DFT results

rev-vdW-DF2 predicts that CH2CH(C)O/Mo(111) has an adsorbate net charge from Bader charge analysis of -2.03 e, a ΔΦ upon adsorption (1 adsorbate per 1.2 nm²) of -0.19 eV and a harmonic ν_max of the adsorbate of 2871 cm⁻¹. rev-vdW-DF2 gives N(CH3)2 surface species on an WSi2(112) slab (tetragonal, Si-terminated) an adsorbate net charge from Bader charge analysis of -0.73 e, a ΔΦ upon adsorption (1 adsorbate per 1.24 nm²) of -0.38 eV and a harmonic ν_max of the adsorbate of 3007 cm⁻¹. rev-vdW-DF2 gives OH/Ni(111) an adsorbate net charge from Bader charge analysis of -0.53 e, a ΔΦ upon adsorption (1 adsorbate per 0.85 nm²) of -0.55 eV and a harmonic ν_max of the adsorbate of 3640 cm⁻¹. r2SCAN+rVV10 predicts that Si(nPr)(OMe)3 adsorbed on bare α-MoO3(010) (not dissociated, surface concentration 0.77E14 cm-2) (remark: at best metastable, as a reacted form is lower in r2SCAN+rVV10) has a Q_Bader(adsorbate), net of 0.04 e and a vacuum energy level shift on adsorption of -0.40 eV.